1. orthorhombic Ag$_{3}$AuAl$_{2}$ (Amm2): r²SCAN density of states within about 0.4 eV of the Fermi level 0.228 states/eV per atom, energy of mixing from Au2Al and Ag2Al in the I4/mmm structure -19.20 meV/atom
2. trirutile-type nickel tantalate, Cr substituting for Ni (CrNi), dopant: Cr, 25%: r²SCAN lattice constant a 4.724 Å, lattice constant c 9.086 Å, mean distance from the doped site to its 6 nearest neighbours 2.028 Å, change in volume per atom -0.142 %
3. rhombohedral ordered Ba$_{3}$Mo$_{0.5}$W$_{0.5}$O$_{6}$ (R-3): PET-MAD-S 1.6+D3(BJ) (machine-learned potential) shear modulus (Hill average) 24.30 GPa, Young's modulus (Hill average) 67.08 GPa, elastic constant C11 132.8 GPa, elastic constant C12 70.53 GPa, elastic constant C13 75.77 GPa, elastic constant C33 129.9 GPa
4. tetragonal Ru$_{2}$CoCuAl$_{2}$ (P4/mmm), (110) face, thickness t = 4.1 Å: r²SCAN (remark: doubtful) work function 4.50 eV
5. MgPt2Ga (P63/mmc), neutral C interstitial, 32-atom cell, from the pure elements: HSE06 (remark: doubtful: it includes the strain energy of another functional's geometry) formation energy 2.55 eV
6. A15 Ti$_{3}$Ir, Mg substituting for Ir (MgIr), substituted fraction x = 1/8: r²SCAN substitution energy 3.32 eV
7. YPd5Si (P4/mmm), neutral Pd vacancy (11-fold site), 28-atom cell: r²SCAN-L density of states within about 0.4 eV of the Fermi level 0.195 states/eV per atom
8. monoclinic Nb$_{5}$AsTe$_{2}$ (Cm), near configuration: r²SCAN density of states within about 0.4 eV of the Fermi level 0.690 states/eV per atom, interaction energy of the pair (negative for attraction) -0.147 eV
9. Rb2ZrBr6, (111) film, about 12 Å thick (on the ordered crystal's own axes), with Cs for the outermost Rb: PBEsol+SOC theoretical band gap 2.68 eV
10. orthorhombic SrYCuS$_{3}$ (Cmcm), Cd substituting for Y (CdY), substituted fraction x = 1/6: r²SCAN substitution energy 5.47 eV
11. triclinic Nb$_{2}$Ru$_{3}$Ni$_{3}$Al$_{4}$ (P1), neutral Ru on the Ni site (RuNi) (site 2 of 3), 36-atom simulation cell, with respect to the elemental phases: WC (remark: doubtful: it includes the strain energy of another functional's geometry) formation energy -0.31 eV
12. tetragonal CeTeCl (P4/nmm), (001) face, thickness t = 8.1 Å: HSE06 (remark: doubtful: it includes the strain energy of another functional's geometry) surface energy 0.30 J/m2
13. Mg3Pd4Al2 (P-3m1), neutral Mg vacancy (8-fold site), 36-atom cell, from the pure elements: r²SCAN+SOC (remark: doubtful: it includes the strain energy of another functional's geometry) formation energy 1.99 eV
14. rhombohedral Sc$_{4}$RhZnGa$_{2}$ (R-3m), neutral Zn on the Ga site (ZnGa), supercell of 32 atoms: r²SCAN mean outward shift of the defect site's first shell of neighbours -0.007 Å, largest shift of a host atom 0.110 Å
15. tetragonal NpNi$_{2}$Ge$_{2}$ (I4/mmm), (100) face, thickness t = 8.0 Å: GGA-PBEsol (remark: not the ground state) mean distance to the nearest neighbour 2.427 Å, distance between the film's outermost nuclei 6.510 Å, shortest distance between two atoms 2.305 Å
16. tetragonal MgCd$_{5}$Te$_{6}$ (P-4m2), P substituting for Te (PTe) (site 1 of 3), substituted fraction x = 1/12: r²SCAN+D4 (remark: doubtful) net spin moment of the cell 0.430 μB, largest spin moment on one atom 0.074 μB